DFT results

Within DFT-PBEsol, Cd$_3$SnSe$_3$Te [#38] is found to have an elastic-constant Debye temperature T$_D$ of 228.8 K.

BaZnGa2 [Cmcm] was studied in DFT-r2SCAN, where its elastic-constant Debye temperature T$_D$ equals 216.1 K.

Within DFT-PBEsol, BaAl$_2$Ga$_2$O$_7$ [#176] (under an applied pressure of 4.5 GPa) is found to have an elastic-constant Debye temperature T$_D$ of 564.1 K.

Within DFT-r2SCAN, Sr$_5$PbS$_6$ [#162] is found to have an elastic-constant Debye temperature T$_D$ of 295.5 K.

ScMnGe [#129] was studied in SevenNet-l3i5 (machine-learned potential), where its elastic-constant Debye temperature T$_D$ equals 311.2 K.

Ba3SiAlSn2 [Imm2] (on the lattice of Ba3GaAlSn2) was studied in DFT-r2SCAN, where its elastic-constant Debye temperature T$_D$ equals 213.7 K.

Within DFT-PBEsol, KNa$_2$AsO$_4$ [#23] (constrained to the KAg$_2$AsO$_4$ lattice) is found to have an elastic-constant Debye temperature T$_D$ of 357.5 K.

V$_{11}$Ni [#71] was studied in DFT-PBEsol, where its elastic-constant Debye temperature T$_D$ equals 382.9 K.

Within DFT-r2SCAN, Ca$_2$Pt$_2$Hg [#71] (constrained to the Ca$_2$Pt$_2$Zn lattice) is found to have an elastic-constant Debye temperature T$_D$ of 209.2 K.

LiSr$_2$AgP$_2$ [#187] was studied in SOGGA11, where its elastic-constant Debye temperature T$_D$ equals 328.1 K.

Sc$_3$Ga$_2$N$_5$ [#119] was studied in DFT-r2SCAN, where its elastic-constant Debye temperature T$_D$ equals 526.5 K.

Within DFT-r2SCAN, BaCa$_2$Pb [#63] is found to have an elastic-constant Debye temperature T$_D$ of 161.4 K.

Within DFT-HSE06, MgNi$_2$ [#62] is found to have an elastic-constant Debye temperature T$_D$ of 402.1 K.

Ta5WRu6 [Immm] was studied in DFT-PBEsol, where its elastic-constant Debye temperature T$_D$ equals 364.9 K.

Within rVV10, C$_4$H$_4$Cl$_2$HgN$_2$ [#15] is found to have an elastic-constant Debye temperature T$_D$ of 156.3 K.

NaScTe2 [R-3m] was studied in DFT-PBEsol, where its elastic-constant Debye temperature T$_D$ equals 227.8 K.